First-principles data

* Pd5BiSe2 [I4/mmm, tetragonal], 2D form, N = 3 layers: DFT-LDA theoretical Eg 0.00 eV
* Pt5Ag4 [I4/mmm, tetragonal], (100) face, d_slab = 8.5 Å: HSE06 hybrid DFT theoretical Eg 0.00 eV
* In2MnTeO8 [Cmmm, orthorhombic]: DFT (PBEsol) theoretical Eg 0.25 eV
* Cs2K2NiO4 [Cm, monoclinic]: PBEsol+SOC theoretical Eg 0.00 eV
* Rh2Pt [I4/mmm]: PBEsol+DMFT theoretical Eg 0.00 eV
* HfTi4C2N3 [I4mm], (110) surface, 8.6 Å film: r2SCAN+D3(BJ)-ATM theoretical Eg 0.00 eV
* Sc2IrRu3As4 [C222]: DFT (PBEsol) theoretical Eg 0.00 eV
* ZrVAg [P4/nmm, tetragonal], (110) face, d_slab = 8.6 Å: HSE06 hybrid DFT theoretical Eg 0.00 eV